Computed values

Within r²SCAN+U, triclinic Co5MgSr12Si12O42 (space group P1) (remark: the magnetic order is undecided) is found to have a largest atom-resolved magnetic moment of 2.51 μ_B, a magnetization of 0.03 T and an energetic preference for ferromagnetism over the lowest-lying alternative ordering of -3 meV per magnetic atom.
orthorhombic Ir2Fe(110) (space group Immm) was studied in r²SCAN, where its DFT-r2SCAN adsorption energy of atomic hydrogen equals -0.62 eV, its DFT-r2SCAN adsorption energy of atomic oxygen equals 0.12 eV and its E_ads(H) − E_ads(O) (r2SCAN) equals -0.74 eV.
Within the RPA on parting layers (on PBEsol's orbitals, with r²SCAN+rVV10's spacing and relaxation), 1T-Sc2CCl2 is found to have an exfoliation energy in the random phase approximation of 11.8 meV/Å².
trigonal NiCoAs2 (space group P-3m1) was studied in r²SCAN (remark: the magnetic order is undecided), where its net magnetic moment μ equals 0.00 Bohr magnetons per atom.
Within DD-RSH-CAM with spin-orbit coupling, orthorhombic SnAu2BaS4 (space group C2221) is found to have a calculated E_g of 1.75 eV.
Within r²SCAN, tetragonal WNb4Si3(100) (space group I4/mcm) is found to have a surface energy per unit area of 2.67 J m⁻².
Within r²SCAN+rVV10, the (010) facet of orthorhombic zirconium digermanide (ZrGe2) (space group Cmcm) is found to have a surface energy per unit area of 1.58 J m⁻².
FeIrBr6 (space group P-31c) was studied in r²SCAN+U+rVV10, where its modulus of elasticity in shear equals 13 GPa and its modulus of elasticity in tension equals 33 GPa.
Within DD-RSH-CAM with spin-orbit coupling, rhombohedral InCdSbTe (space group R3m) is found to have a calculated DD-RSH-CAM direct–fundamental gap difference E_g,dir − E_g of 0.00 eV.
hexagonal Cd2Ag3Ba (space group P6/mmm) was studied in r²SCAN, where its formation energy from the elements equals -0.22 eV atom⁻¹.
The point defect H(i) in trigonal ZnMg2As2 (space group P3m1) was studied in r²SCAN, against HSE06's band edges, where its donor ionization energy equals 0.48 eV, its deepest defect energy level (above the VBM or below the CBM, whichever is closer) equals 0.48 eV, its E_A − E_V equals 0.65 eV and its formation energy of interstitial H⁺ with the Fermi level at the valence band maximum equals 1.28 eV.
Hf3GeO8 (space group I-42m) was studied in a learned potential, harmonic, on a structure that the potential relaxed and DFT didn't, where its wavenumber of the lowest-lying q = 0 optical phonon computed with an ML potential (negative for an unstable mode) equals 96 cm-1, its MLIP highest zone-center phonon frequency without the non-analytical correction equals 788 cm-1, its lowest phonon frequency at cell-doubling wavevectors from a machine-learning potential (negative if imaginary) equals 40 cm-1, its wavenumber of the largest imaginary mode from a machine-learned force field (written as negative, 0 if absent) equals 0 cm-1, its highest phonon frequency from a machine-learned interatomic potential equals 860 cm-1 and its ⟨ω_ph⟩ (ML potential) equals 398 cm-1.
Within r²SCAN, the (100) surface of TbSe2 (space group P21/c) is found to have a r2SCAN molecular adsorption energy of CH4 of -0.09 eV.
Within r²SCAN, tetragonal SnCd11Mg4Te16(110) (space group I-42m) is found to have a surface energy per unit area of 0.24 J m⁻².
Within HSE06, monoclinic BeGeAsP (space group Cc) is found to have a mean atomic volume of 18.5 Å³ per atom.
Within HSE06, rhombohedral Tl3SbS3 (space group R3m) is found to have a calculated E_g of 2.06 eV. Experiment gives Tl3SbS3 (R3m) a band gap of 1.48 eV (direct).
The point defect Os(Ga) in monoclinic AlGaSe3 (space group Cc) was studied in the study of a defect in HSE06 (in r²SCAN+rVV10's lattice), where its E_C − E_D (HSE06) equals 1.55 eV, its E_A − E_VBM of the defect (HSE06) equals 1.71 eV and its HSE06 trap depth of the deepest defect level, relative to the nearest band edge equals 0.98 eV.
rhombohedral Bi2SeS2 (space group R-3m) was studied in r²SCAN+D4, where its formation energy from the elements equals -0.41 eV atom⁻¹.
monoclinic Sc5S2 (space group C2/c) was studied in r²SCAN, where its bulk modulus B equals 76 GPa.
Within HSE06, monoclinic SrSi7N10 (space group Pc) is found to have a calculated direct band gap of 5.58 eV.
orthorhombic La3B2N4(100) (space group Immm) was studied in r²SCAN, where its surface energy per unit area equals 1.23 J m⁻².
Within HSE06, chalcopyrite zinc silicon diarsenide is found to have a calculated direct band gap of 1.77 eV. Experiment gives it a smallest direct gap of 2.13 eV (chalcopyrite, 298 K).
tetragonal ZnCdGe2As4 (space group I-4) was studied in the study of doping limits (r²SCAN, against HSE06's band edges), where its CBM energy minus n-type Fermi-level pinning energy equals -0.24 eV, its p-type doping limit relative to the valence band maximum equals -0.11 eV and its lower of the n-type and p-type doping limits equals -0.24 eV.
Within r²SCAN, cubic TlHgTi6 (space group Pm-3) is found to have a bulk modulus B of 116 GPa.